DFT results

Formula & Space group & Theory & Remark & Formation energy [eV atom⁻¹] \\
\hline
Ga$_4$NP$_3$ & P3m1, trigonal & GGA-PBEsol & - & -0.27 \\
Cs$_3$OI & Pm-3m, cubic & revTPSS & - & -1.27 \\
SiRu$_2$O$_6$ & P-31m, trigonal & GGA-PBEsol & doubtful & -1.51 \\
MgZn2Ge3As6 & C2 & optB86b-vdW & doubtful: it includes the strain energy of another functional's geometry & -0.13 \\
SrCaNBr & R-3m, rhombohedral & r²SCAN & - & -1.61 \\
Ca-Pd-Ag compound Ca$_2$Pd$_2$Ag & Immm, orthorhombic & HSE & doubtful: it includes the strain energy of another functional's geometry & -0.67 \\
lithium copper titanium telluride LiCu$_3$TiTe$_4$ & P-43m, cubic & WC & - & -0.29 \\
sodium lutetium telluride NaLuTe$_2$ & R-3m, rhombohedral & r²SCAN & - & -1.51 \\
strontium gallium oxide Sr$_3$Ga$_2$O$_6$ & I4/mmm, tetragonal & WC & doubtful: it includes the strain energy of another functional's geometry & -2.60 \\
ordered PbS$_{0.2}$Se$_{0.8}$ & I4/mmm, tetragonal & r²SCAN & - & -0.68 \\
ordered Mg$_{0.5}$Zn$_{0.5}$S & I-42d, tetragonal & r²SCAN & - & -1.32 \\
MgAl$_2$GeN$_4$ & I-42m, tetragonal & TPSS & doubtful: it includes the strain energy of another functional's geometry & -1.03 \\
titanium rhodium arsenide TiRhAs & F-43m, cubic & LDA & - & -0.91 \\
ordered In$_{0.8}$Ga$_{0.2}$P & I-4, tetragonal & GGA-PBEsol & - & -0.24 \\
Hf$_3$TiCN$_3$ & Immm, orthorhombic & HSE & doubtful: it includes the strain energy of another functional's geometry & -1.62 \\
H3OBr & R3m & MS2 & doubtful: it includes the strain energy of another functional's geometry & -0.75 \\
chromium nickel selenide CrNiSe$_2$ & P-31m, trigonal & N12 & not the ground state & -0.24 \\
Cd2Hg2SSe3 & Pm & WC & doubtful: it includes the strain energy of another functional's geometry & -0.39 \\
Li$_3$PSe$_3$S & Cm, monoclinic & PET-MAD-S 1.6 (machine-learned potential) & - & -0.95 \\
In4AlAs4Sb & R3m & r²SCAN & - & -0.37 \\
MoW3N8 & P-6m2 & HSE & - & -0.27 \\
W-Pt-Cu compound WPtCu & P4/nmm, tetragonal & GGA-PBEsol & - & -0.16 \\
Al4SnSb2Te & I-42m & GGA-PBEsol & - & -0.09 \\
trirutile-type nickel tantalate & - & r2SCAN+rVV10 & doubtful: it includes the strain energy of another functional's geometry & -2.73 \\
silver scandium indium telluride Ag$_3$ScIn$_2$Te$_6$ & C2, monoclinic & SevenNet-0 (machine-learned potential) & - & -0.44 \\
InNi2Sn & P4/mmm & r²SCAN & - & -0.03 \\
barium tin sulfide Ba$_2$SnS$_3$ & C2/c, monoclinic & PET-OMAD-S (machine-learned potential) & - & -1.55 \\
CdHg4S4Se & R3m & PET-OMAD-S (machine-learned potential) & - & -0.26 \\
Ni3InC & Pm-3m & GGA-PBEsol & - & -0.10 \\
K-Ba-Hg-Bi compound KBaHgBi & F-43m, cubic & WC & - & -0.63 \\
Nb$_4$AlC$_2$As & P-6m2, hexagonal & HSE & doubtful: it includes the strain energy of another functional's geometry & -0.73 \\
PbSi$_6$C & P-42m, tetragonal & vdW-DF2 & doubtful: it includes the strain energy of another functional's geometry & 0.49 \\